C$_3$H$_{10}$N$_2$O$_3$ (space group P2$_1$/c, no. 14) by HSE06 => calculated direct band gap 6.89 eV, calculated E$_{gap}$ with SO coupling 6.75 eV
Al2SeS2 (space group C2/m) by r2SCAN+rVV10 => calculated direct band gap 2.72 eV